DFT results

LAK gives a two-dimensional crystal of SnBiSbTe4 (uniaxial ΔL/L0 = +1% along the in-plane direction orthogonal to a shortest lattice vector) (remark: doubtful) a CBM depth below vacuum of 4.18 eV.